Calculated properties

Calculations on the gas-phase reaction GeMe3(iPr-amd) → GeMe3 + iPr-amd (iPr-amd: N,N'-diisopropylacetamidinato) with PBE0-D3(BJ) yield a shortest Ge-N bond length to the leaving ligand in the reactant of 1.900 angstrom, a r_max(Ge–N), leaving ligand, reactant of 2.714 angstrom, a total Wiberg-Mayer bond order to the leaving ligand of 0.81, a compliance-based force constant of the bond that breaks of 255 N/m, a total Bader charge of the departing ligand in the reactant complex of -0.59 e and an electronic dissociation energy with fragments kept at their geometries in the reactant of 366 kJ/mol.